| Crystal | Case | Method | Remark | Atomic s spin population ρs in the PAW sphere [electrons] | on-site p spin magnetisation within the PAW radius [electrons] | Atomic d spin population ρd within the PAW radius [electrons] |
|---|---|---|---|---|---|---|
| InGaZnO4 in the amorphous state | Ga atom (neighbours O at 1.77, 1.83 and 1.88 Å; nearest metal In at 2.85 Å; 2.5 Å from the defect) at an O vacancy holding one H (charge 0; as H on metal; the missing O was bonded to 1 In, 1 Ga and 2 Zn; nearest metals Zn at 2.0 Å, Zn at 2.0 Å, Ga at 2.5 Å, In at 2.6 Å and Ga at 3.3 Å) | HSE06 on r²SCAN geometries | a learned potential made the glass; this form is never the stable one in HSE06 | 0.023 | 0.050 | 0.019 |
| gallium zinc oxide (amorphous, 5 Ga per 1 Zn) | Ga atom (neighbours O at 1.88, 1.93, 2.04 and 2.19 Å; H at 1.71 Å; nearest metal Ga at 2.67 Å; 1.71 Å from the defect) at an O vacancy holding one H (charge 0; as H on metal; the missing O was bonded to 2 Ga and 1 Zn; nearest metals Ga at 1.8 Å, Zn at 2.0 Å, Ga at 2.2 Å, Ga at 2.6 Å and Ga at 2.8 Å) | r2SCAN | a learned potential made the glass; it may ionize in a larger cell; this form is never the stable one in HSE06 | 0.020 | 0.021 | 0.013 |